Calculated properties

SrAuVTe3 (space group P21/m); r2SCAN+rVV10; closest Au–Te contact distance 2.73 Å; closest V–Te contact distance 2.78 Å; closest Sr–Te contact distance 3.30 Å